Calculated properties

| formula | space group | case | method | remark | result |
|---|---|---|---|---|---|
| WO3 | P21/c | Hf on W's site | HSE06 hybrid DFT | spin-orbit coupling matters here, and is left out; less sure for a partly filled d or f shell; the host's gap is unsure | (2+/+) double donor level above the valence band 0.77 eV; (2+/+) double donor level below the conduction band 2.34 eV |
| freestanding 2H-WS₂ (monolayer, 4% biaxial tensile strain) with one W interstitial inside the sheet | - | - | r2SCAN+rVV10 + spin-orbit coupling | such values missed their lab check | (+/0) donor level above the valence band -0.13 eV; donor ionization energy (+/0) 1.12 eV; ε(+1/0) − E_vac -5.81 eV |
| orthorhombic HfZrO₄ | No. 65 | W_Zr | G0W0 from r2SCAN + r2SCAN relaxation energies | spin-orbit coupling matters here, and is left out; less sure for a partly filled d or f shell; the host's gap may be too narrow; not converged with the cell's size; not checked against measurements | (2+/+) double donor level above the valence band 3.13 eV |
| N-doped amorphous In-Ga-O (one N_O, In:Ga = 2:1) | - | mean over sites | HSE06 hybrid DFT | a learned potential made the glass; not checked against measurements, and a related check on crystals missed | (+/-) transition level above the valence band 1.93 eV |
| 3R-MoS2 | R3m | Ti on Mo's site | r2SCAN+rVV10 with HSE06 band edges | less sure for a partly filled d or f shell; this method missed its lab check | (-/2-) double acceptor level above the valence band 0.76 eV; (-/2-) double acceptor level below the conduction band 0.67 eV |
| 2H-WSe2 | P63/mmc | As on W's site | r2SCAN+rVV10 with HSE06 band edges | this method missed its lab check | acceptor ionization energy (0/-) 0.57 eV; (0/-) acceptor level below the conduction band 0.93 eV |
| bixbyite In2O3 | Ia-3 | Ni on In's site, on the 8a site with 6 O neighbours at a mean 2.18 Å | HSE06 hybrid DFT | less sure for a partly filled d or f shell; the host's gap may be too narrow; this method missed its lab check | (+/0) donor level above the valence band 1.05 eV; donor ionization energy (+/0) 1.55 eV; acceptor ionization energy (0/-) 1.44 eV; (0/-) acceptor level below the conduction band 1.17 eV |
| H adatom on a freestanding GaSe monolayer | - | - | r2SCAN+rVV10 | the same atoms are lower as another defect; such values missed their lab check | (+/-) transition level above the valence band 1.57 eV; (+/-) transition level below the conduction band 1.02 eV; ε(+1/-1) − E_vac -4.52 eV |
| zinc-blende GaAs | F-43m | B on Ga's site next to a vacancy of As, in its lowest form at each charge | r2SCAN meta-GGA | one charge would lose its carrier to a band | (3+/+) transition level above the valence band -0.13 eV; pressure coefficient of ε(+3/+1) − E_V -98 meV/GPa; pressure coefficient of E_C − ε(+3/+1) 209 meV/GPa |
| interstitial Ga in amorphous SiO₂ | - | mean over cells' lowest sites | PBEsol on r2SCAN geometries | not checked against measurements; a learned potential made the glass | (3+/+) transition level above the valence band 0.16 eV; (+/0) donor level above the valence band 4.51 eV |
| ZnO | - | V_O–N_O pair, in its lowest form at each charge | r2SCAN meta-GGA | one charge would lose its carrier to a band; not checked against measurements | (2+/+) double donor level above the valence band -0.10 eV; pressure coefficient of ε(+2/+1) − E_V -13 meV/GPa; pressure coefficient of E_C − ε(+2/+1) 23 meV/GPa |
| GaN | - | V_Ga–F_N pair, net spin 1 μB at charge 0 and 0 μB at charge -1 | HSE06 hybrid DFT | - | acceptor ionization energy (0/-) 1.53 eV; (0/-) acceptor level below the conduction band 1.69 eV |
| orthorhombic Si₂ON₂ | No. 36 | Mgᵢ | r2SCAN with HSE06 band edges | a lower state may be missing; the carriers may be the host's own; an unsure finite-size correction; the host's gap may be too narrow; the carriers probably lie mostly on the host's atoms | (2+/0) transition level above the valence band 4.32 eV; (2+/0) transition level below the conduction band 2.30 eV |
| 4H-SiC | - | V_Si–O_C pair, on the hexagonal site of C and the quasi-cubic site of Si, net spin 1 μB at charge -1 and 0 μB at charge -2 | r2SCAN meta-GGA | this method missed its lab check | (-/2-) double acceptor level above the valence band 1.98 eV; (-/2-) double acceptor level below the conduction band 0.63 eV |
| monoclinic HfO₂ | No. 14 | Cᵢ, net spin 1 μB at charge -3 and 0 μB at charge -4, in a metastable form at charge -3 | HISS | one charge is never the lowest (negative U); the same atoms are lower as another defect; an unsure charge correction; this method missed its lab check | (3-/4-) transition level above the valence band 4.59 eV; (3-/4-) transition level below the conduction band 1.98 eV |
| monoclinic Al₇BN₈ | No. 8 | Ti_B, an ordered alloy | HSE06 hybrid DFT | less sure for a partly filled d or f shell; the host's gap may be too narrow; this method missed its lab check | (+/0) donor level above the valence band 3.08 eV; donor ionization energy (+/0) 1.98 eV; acceptor ionization energy (0/-) 4.29 eV; (0/-) acceptor level below the conduction band 0.76 eV |